r2SCAN on HSE06 geometries predicts that a silver-for-silicon substitution in β-N4Si3 [P63/m, hexagonal] (charge +1, spin 2, about Cs symmetry, nucleus: Si with 4 N at 1.71 to 1.76 Å, 1.76 Å from the atom with the most spin, the lower in axial coupling's size of 2 such) (remark: the ground state is unsure) has a ∫(ρ↑ − ρ↓) dV over the atom's Voronoi cell of 0.002 electrons.
r2SCAN on HSE06 geometries predicts that N on O's site next to Sc on Hf's site in HfZrO4 [Pc] (polar orthorhombic phase, Hf and Zr in alternate (001) planes, charge +3, spin 1/2, on the O site with 2 Hf and 1 Zr at a mean 2.11 Å, about C1 symmetry, nucleus: Sc with 6 O at 1.96 to 2.25 Å and 1 N at 2.29 Å, part of the defect, 2.29 Å from the atom with the most spin) has a ∫(ρ↑ − ρ↓) dV over the atom's Voronoi cell of 0.014 electrons.
r2SCAN on HSE06 geometries gives a vacancy–hafnium defect pair (V_O–Hf_Y) in cubic O3Y2 (charge 0, spin 1/2, on the Y site with 6 O at a mean 2.28 Å, about C1 symmetry, nucleus: Y with 5 O at 2.24 to 2.35 Å, with the most spin) a ∫(ρ↑ − ρ↓) dV over the atom's Voronoi cell of 0.213 electrons.
DD-PBE0 on HSE06 geometries gives a vacancy–magnesium defect pair (V_P–Mg_Ga) in zinc-blende GaP (charge -3, spin 1/2, about Cs symmetry, nucleus: P with 3 Ga at 2.33 to 2.34 Å and 1 Mg at 2.59 Å, 4.28 Å from the atom with the most spin, mean of 2 alike) a ∫(ρ↑ − ρ↓) dV over the atom's Voronoi cell of 0.009 electrons.
PBEsol on HSE06 geometries predicts that a tungsten-for-hafnium substitution in o-HfO2 [Pca21, orthorhombic] (charge 0, spin 1, about C1 symmetry, nucleus: Hf with 7 O at 2.03 to 2.27 Å, 3.39 Å from the atom with the most spin) (remark: the electron may be partly the host's own) has a ∫(ρ↑ − ρ↓) dV over the atom's Voronoi cell of 0.010 electrons.
DD-PBE0 on HSE06 geometries predicts that a cobalt-for-titanium substitution in rutile O2Ti [P42/mnm, tetragonal] (charge +1, spin 1, about C1 symmetry, nucleus: Co with 6 O at 1.81 to 1.92 Å, part of the defect, 1.81 Å from the atom with the most spin) (remark: this charge is never the stable one) has a ∫(ρ↑ − ρ↓) dV over the atom's Voronoi cell of 0.554 electrons.
HSE predicts that Ir on Zr's site in monoclinic ZrO2 [P21/c] (charge 0, spin 1/2, about C1 symmetry, nucleus: Zr with 7 O at 2.05 to 2.26 Å, 3.2 Å from the atom with the most spin) has a ∫(ρ↑ − ρ↓) dV over the atom's Voronoi cell of 0.002 electrons, an atomic s spin population ρ_s (PAW sphere) of 0.002 electrons and a spin-up minus spin-down p occupation in the atom's PAW sphere of 0.001 electrons.
r2SCAN on HSE06 geometries gives interstitial ruthenium in 4H-CSi [P63mc, hexagonal] (4H polytype, charge +1, spin 1/2, about Cs symmetry, nucleus: Si with 4 C at 1.78 to 2.01 Å and 1 Ru at 2.17 Å, 2.17 Å from the atom with the most spin, mean of 2 alike) a ∫(ρ↑ − ρ↓) dV over the atom's Voronoi cell of 0.038 electrons.
HSE gives a germanium-for-hafnium substitution in zircon-type HfO4Si (charge +1, spin 1/2, about C1 symmetry, nucleus: Hf with 8 O at 2.06 to 2.37 Å, 2.16 Å from the atom with the most spin) a ∫(ρ↑ − ρ↓) dV over the atom's Voronoi cell of -0.011 electrons, a spin-up minus spin-down p occupation in the atom's PAW sphere of -0.001 electrons and a d-orbital spin population in the atom's PAW sphere of -0.011 electrons.
DD-PBE0 on HSE06 geometries predicts that Au on Si's site next to Ge on Si's site in diamond cubic Si [Fd-3m] (charge +1, spin 1, about Cs symmetry, nucleus: Si with 4 Si at 2.34 to 2.36 Å, 3.88 Å from the atom with the most spin, mean of 2 alike) (remark: the ground state is unsure) has a ∫(ρ↑ − ρ↓) dV over the atom's Voronoi cell of 0.039 electrons.
r2SCAN on HSE06 geometries predicts that a hydrogen–arsenic defect pair (H_i–As_Ga) in ZB AsGa (charge 0, spin 1/2, about C3v symmetry, nucleus: Ga with 4 As at 2.44 to 2.45 Å, 2.45 Å from the atom with the most spin, mean of 6 alike) (remark: this charge is never the stable one) has a ∫(ρ↑ − ρ↓) dV over the atom's Voronoi cell of 0.005 electrons.
PBEsol on HSE06 geometries gives a zinc–titanium defect pair (Zn_Al–Ti_Al) in wurtzite AlN (charge +1, spin 1/2, about Cs symmetry, nucleus: Ti with 4 N at 1.89 to 1.93 Å, part of the defect, 4.95 Å from the atom with the most spin) a ∫(ρ↑ − ρ↓) dV over the atom's Voronoi cell of 0.003 electrons.
DD-PBE0 on HSE06 geometries predicts that a phosphorus–manganese defect pair (P_N–Mn_Ga) in alpha-GaN (charge +1, spin 3/2, about Cs symmetry, nucleus: Mn with 3 N at 1.88 to 1.89 Å and 1 P at 2.21 Å, part of the defect and with the most spin) has a ∫(ρ↑ − ρ↓) dV over the atom's Voronoi cell of 3.043 electrons.
r2SCAN on HSE06 geometries gives a fluorine–carbon defect pair (F_O–C_Al) in alpha-Al2O3 [R-3c, rhombohedral] (charge +3, spin 1/2, about C1 symmetry, nucleus: F with 2 Al at 1.86 to 1.87 Å, part of the defect, 2.78 Å from the atom with the most spin) a ∫(ρ↑ − ρ↓) dV over the atom's Voronoi cell of -0.001 electrons.
PBEsol on HSE06 geometries gives F on O's site next to a vacancy of O in hexagonal La2O3 [P-3m1] (charge -2, spin 3/2, on the O site with 6 La at a mean 2.73 Å and the O site with 4 La at a mean 2.39 Å, about Cs symmetry, nucleus: F with 6 La at 2.64 to 2.96 Å and 1 O at 2.97 Å, part of the defect, 2.91 Å from the atom with the most spin) (remark: the ground state is unsure) a ∫(ρ↑ − ρ↓) dV over the atom's Voronoi cell of 0.064 electrons.
PBEsol on HSE06 geometries predicts that a ruthenium-for-titanium substitution in antiferrodistortive O3SrTi (charge 0, spin 1, about C1 symmetry, nucleus: Ru with 6 O at 1.90 to 2.01 Å, part of the defect and with the most spin) (remark: some of the distortion may be the host's own) has a ∫(ρ↑ − ρ↓) dV over the atom's Voronoi cell of 1.243 electrons.
r2SCAN on HSE06 geometries predicts that an iron–fluorine defect pair (Fe_Ga–F_O) in β-Ga2O3 [C2/m, monoclinic] (charge 0, spin 2, on the O site with 3 Ga at a mean 1.91 Å and the Ga site with 6 O at a mean 2.00 Å, about C1 symmetry, nucleus: F with 2 Ga at 1.90 to 2.13 Å and 1 Fe at 2.26 Å, part of the defect, 2.26 Å from the atom with the most spin) has a ∫(ρ↑ − ρ↓) dV over the atom's Voronoi cell of 0.030 electrons.
r2SCAN on HSE06 geometries predicts that Cr on C's site in C [Fd-3m] (charge -1, spin 1/2, about D2d symmetry, nucleus: C with 4 C at 1.53 to 1.55 Å, 3.91 Å from the atom with the most spin, mean of 4 alike) has a ∫(ρ↑ − ρ↓) dV over the atom's Voronoi cell of 0.002 electrons.
DD-PBE0 on HSE06 geometries predicts that a lithium–boron defect pair (Li_i–B_Si) in alpha-quartz O2Si (charge -1, spin 1/2, about C1 symmetry, nucleus: Si with 4 O at 1.66 to 1.75 Å and 1 Li at 2.60 Å, with the most spin) (remark: this charge is never the stable one) has a ∫(ρ↑ − ρ↓) dV over the atom's Voronoi cell of 0.414 electrons.
HSE predicts that a carbon–carbon defect pair (C_P–C_P) in zinc-blende InP [F-43m, cubic] (charge +1, spin 1/2, about Cs symmetry, nucleus: P with 4 In at 2.55 to 2.57 Å, 2.55 Å from the atom with the most spin, mean of 2 alike) (remark: this charge is never the stable one) has a ∫(ρ↑ − ρ↓) dV over the atom's Voronoi cell of 0.043 electrons, an atomic s spin population ρ_s (PAW sphere) of 0.004 electrons, a spin-up minus spin-down p occupation in the atom's PAW sphere of 0.020 electrons and a d-orbital spin population in the atom's PAW sphere of 0.001 electrons.
r2SCAN on HSE06 geometries gives an iron-for-silicon substitution in zinc-blende GeSi (an ordered alloy, charge -1, spin 5/2, about Td symmetry, nucleus: Ge with 4 Si at 2.39 to 2.40 Å, 6.06 Å from the atom with the most spin, mean of 12 alike) (remark: the ground state is unsure) a ∫(ρ↑ − ρ↓) dV over the atom's Voronoi cell of 0.018 electrons.